- alpha-cristobalite SiO₂ (101) surface, single silanol coverage 4.9 /nm², reaction O-H* + Mo(NtBu)2(NMe2)2 → O-Mo(NtBu)2(NMe2)* + HNMe2 (first ligand exchange), 1.63 nm² cell: RPBE//r2SCAN+rVV10 (remark: not checked against measurements) E_ads before reaction (negative = bound) 0.29 eV, reaction energy ΔE, separated reactants → separated products -0.42 eV, reaction energy from separated reactants to separated products, best site found -0.36 eV, reaction energy from separated reactants to adsorbed products, before desorption 0.54 eV, energy of desorption of the gaseous product -0.95 eV
- clean Si(001)-2×1, reaction SiH2(g) → SiH2* (addition to dangling bonds; the Si atom bridges the two sites) at neighbouring atoms of two dimers in one row (bare Si and bare Si), 2.36 nm² cell: HSE06-D3(BJ)//r2SCAN+rVV10 (remark: not checked against measurements; a structure isn't fully relaxed; one of the step's bonds has already formed) E_ads before reaction (negative = bound) -3.66 eV